r2SCAN gives LaPdAs [F-43m] a formation enthalpy of -1.22 eV per atom.
evGW0@r2SCAN gives AuGaI4 [I-4] (on the lattice of AgGaI4) a computed E_g of 3.68 eV.
PBEsol gives MgCd3HgSeTe4 [Cm] a hole effective mass (harmonic mean over directions) of 0.143 mₑ, a maximum zone-centre phonon frequency ω_max of the modelled cell of 253.7 cm-1 and a mixing energy relative to Cd4HgSeTe4 and Mg4HgSeTe4 in the Imm2 structure of 5.907 meV/atom.
LDA predicts that Cr3Si [Pm-3n] (-3% biaxial strain in the (111) plane, other dimensions held) has a DOS near E_F (about ±0.2 eV) of 0.620 states/eV per atom.
PET-MAD-S 1.6 (machine-learned potential) gives Cs2LiRhF6 [P-3m1, trigonal] (remark: without LO-TO splitting) a maximum zone-center phonon frequency (no LO-TO splitting) of 542 cm-1.
r2SCAN+D3(BJ) predicts that CuTeF6 [Fm-3m, cubic] has a volume of 16.7 A^3/atom.
PET-OMat-S (machine-learned potential) gives Ca2Co3Au [R-3m] a stiffness matrix element C44 of 38.89 GPa, a Poisson's ratio (Voigt–Reuss–Hill average) of 0.299, a longitudinal wave velocity of the polycrystalline aggregate of 4.276 km/s, a v_t (polycrystal) of 2.288 km/s and a Debye temperature (elastic) of 295.7 K.
r2SCAN predicts that Rb2TlInO4 [P2/m, monoclinic] (-2% biaxial strain in the (010) plane) has a lowest optical phonon frequency at Γ (imaginary shown as negative) of 78.68 cm-1, an average high-frequency dielectric constant of 4.203 and a mean long-wavelength refractive index of 2.050.
r2SCAN gives ordered Sr0.75Ca0.25S [Cmmm, orthorhombic] a volume of 26.5 A^3/atom.
HSE06 predicts that alpha-ThSi2-type LaGe2 (+1.5% uniaxial strain along [001], other dimensions held) has a lowest optical phonon frequency at Γ (imaginary shown as negative) of 60.57 cm-1.
PBEsol gives TiTaPd2Si2 [Amm2, orthorhombic] a volume of 14.9 A^3/atom.
mTASK gives BeZn3STe3 [R3m, rhombohedral] a computed lowest direct band-gap energy E_dir of 2.850 eV.
DD-RSH-CAM gives chalcopyrite-type ZnGeP2 a computed lowest direct band-gap energy E_dir of 2.005 eV. When ZnGeP2 (I-42d) is measured, the smallest direct gap is 2.37 eV (chalcopyrite, 298 K).
WC predicts that In2SbTe [P4/mmm, tetragonal] has a volume of 28.2 A^3/atom.
HISS predicts that HfAu4 [I4/m] (remark: without LO-TO splitting) has a maximum zone-center phonon frequency (no LO-TO splitting) of 142 cm-1.
HSE06 gives Re5Ga [Cmmm] (+3% biaxial strain in the (100) plane) a computed E_g of 0.00 eV.